Calculated properties

PBEsol+SOC run on rhombohedral Cu₂MoBr₆ [R3̄, No. 148], (0001)-plane biaxial strain: +2.4%, cell clamped out of plane finished: net magnetic moment μ = 0.22 μB per atom